DFT results

MgSe in Cm was studied in DSH, where its calculated energy band gap equals 4.43 eV. Experiment gives MgSe (zinc blende, F-43m) a band gap of 4.05 eV (300 K).